DFT results

orthorhombic WScN3 (Ama2); r²SCAN; formation energy -1.09 eV/atom
tetragonal ordered Hf0.25Ti0.75TaGe (I4mm); LDA (remark: doubtful: it includes the strain energy of another functional's geometry); formation energy -0.50 eV/atom
orthorhombic NiPtIrTa (Pmmm); MACE-MPA-0 (machine-learned potential); formation energy -0.56 eV/atom
monoclinic TiSe3 (P21/m); rVV10; formation energy -0.78 eV/atom
monoclinic NbHfZr2Se8 (C2/m); MS-B86bl (remark: doubtful: it includes the strain energy of another functional's geometry); formation energy -1.15 eV/atom
tetragonal CuPt2W (P4/mmm); PET-OMat-S (machine-learned potential); formation energy -0.25 eV/atom
cubic SnZrRaBaO6 (F-43m); LDA; formation energy -3.10 eV/atom
tetragonal InRh4HfMg2 (P4/mmm); GGA-PBEsol; formation energy -0.70 eV/atom
BaHfAu2Ga2 (P-6m2); PET-OMat-S (machine-learned potential); formation energy -0.60 eV/atom
rhombohedral ordered Sn0.2Ge0.8S0.4Se0.6 (R3m); PET-OMat-S (machine-learned potential); formation energy -0.26 eV/atom
orthorhombic Au2Mn (Immm); MACE-MPA-0 (machine-learned potential); formation energy -0.14 eV/atom
Al3P2As (C222); r2SCAN+SOC; formation energy -0.71 eV/atom
rhombohedral Na3K3SbAs2H3 (R3); r2SCAN+D3(BJ)-ATM (remark: doubtful: it includes the strain energy of another functional's geometry); formation energy -0.42 eV/atom
trigonal Bi2CeLi3 (P-3m1); HSE; formation energy -1.00 eV/atom
monoclinic ordered Cs0.5Na0.5NbO3 (Pm); GGA-PBEsol (remark: doubtful: it relaxed to a cell whose proportions differ from the given one's by over 8%); formation energy -2.50 eV/atom
NbZr5N6 (P4/mmm); r²SCAN; formation energy -1.81 eV/atom
monoclinic ordered Mg0.25Hg0.75Se0.25Te0.75 (Cm); r²SCAN; formation energy -0.41 eV/atom
monoclinic AuLaS3 (P21/m); r²SCAN; formation energy -1.28 eV/atom
rhombohedral Ti6CSb (R-3); r²SCAN; formation energy -0.49 eV/atom
tetragonal Rh4Ti (I4/m); mBEEF (remark: doubtful: it includes the strain energy of another functional's geometry); formation energy -0.50 eV/atom
Mg7Zn (P-6m2); HSE (remark: doubtful: it includes the strain energy of another functional's geometry); formation energy 0.00 eV/atom
PbSi6C7 (R3m); GGA-PBEsol; formation energy 0.11 eV/atom
tetragonal MnK2H5 (P4/mmm); r²SCAN (remark: not the ground state; doubtful: it relaxed to a cell whose proportions differ from the given one's by over 8%); formation energy -0.21 eV/atom
Sr6ZrO8 (Fm-3m); MACE-MPA-0 (machine-learned potential); formation energy -3.03 eV/atom
LaHfNO2 (I212121); SevenNet-0 (machine-learned potential); formation energy -2.89 eV/atom
rhombohedral Zn3Hg2Cd2Te7 (R3m); r2SCAN+rVV10; formation energy -0.40 eV/atom
cubic W2Ta (Fd-3m); HSE; formation energy 0.06 eV/atom
orthorhombic ordered Ga0.8Al0.2Sb0.6As0.4 (Imm2); MACE-MPA-0 (machine-learned potential); formation energy -0.22 eV/atom
orthorhombic ZnPdRuY2 (Imm2); TM (remark: doubtful: it includes the strain energy of another functional's geometry); formation energy -0.51 eV/atom
orthorhombic NbZr2Sb (Ama2); r²SCAN; formation energy -0.40 eV/atom
orthorhombic MoHfSi4C6 (Pmm2); GGA-PBEsol; formation energy -0.02 eV/atom
tetragonal Ca2SbBr (P4/mmm); MACE-MPA-0 (machine-learned potential); formation energy -1.43 eV/atom